{"compound": "monoclinic HfO2", "space_group": "P21/c", "system": "Sr on Hf's site next to interstitial Cu, charge +2, spin 1/2, about C1 symmetry, nucleus: Hf with 7 O at 2.03 to 2.26 Å, 3.12 Å from the atom with the most spin", "method": "DD-PBE0 on HSE06 geometries", "remark": "the isotropic part lacks core polarization", "isotropic ¹⁷⁷Hf hyperfine coupling a [MHz]": -6.39, "axial ¹⁷⁷Hf hyperfine coupling b (A∥ = a + 2b) [MHz]": -0.30}